Calculated properties

According to PBEsol+SOC, TaNiCo4 (F-43m, no. 216) has a density of states within about 0.2 eV of the Fermi level of 1.755 states/eV per atom, a largest spin moment on one atom of 1.060 μB and a largest orbital moment on one atom, in size of 0.077 μB.